Simulation summary

| Compound | Symmetry | Method | Result |
|---|---|---|---|
| BiCaO₂I | I4mm | GGA-PBEsol | onset energy of strong light absorption (abs. coeff. 10/μm) 2.908 eV; spectral reflectance at 589 nm 22.05 %; RI at 589 nm 2.770; extinction coefficient at 589 nm 0.000; RI at 193 nm 1.727; extinction coefficient at 193 nm 1.772 |
| inverse spinel Cd2SnO4 | Imma | GGA-PBEsol | min. optical phonon freq. at Γ (imag. as negative) 57.96 cm-1; average lattice thermal conductivity at 300 K 8.236 W/(m·K); average lattice thermal conductivity of the isotopically pure crystal at 300 K 8.356 W/(m·K) |